Within LAK on r²SCAN geometries, an In atom (bonded to 5 O at 2.06 to 2.31 Å) (the lower in coupling of 2 such) in amorphous InGaZnO4 (cooled at 3 K/ps) (defect-free, quenched sample 5) (remark: such values missed their lab check, which had only other elements; a learned potential made the glass) is found to have a C_Q (e²qQ/h) of ¹¹⁵In of 195 MHz.
An In atom (bonded to 4 O at 2.01 to 2.06 Å) in amorphous In-Ga-Zn oxide (In:Ga:Zn = 10:1:1) (defect-free, quenched sample 4) was studied in r²SCAN (remark: such values missed their lab check, which had only other elements; a learned potential made the glass; the sign means little, as η is near 1), where its C_Q (e²qQ/h) of ¹¹⁵In equals 88 MHz and its EFG asymmetry parameter η equals 0.91.
An In atom (bonded to 6 O at 2.07 to 2.54 Å) in amorphous multicomponent oxide with In, Ga and Zn cations in a mole ratio of 2:1:1 (sample 3, generated by quenching, no defect introduced) was studied in LAK on r²SCAN geometries (remark: such values missed their lab check, which had only other elements; a learned potential made the glass), where its C_Q (e²qQ/h) of ¹¹⁵In equals -300 MHz.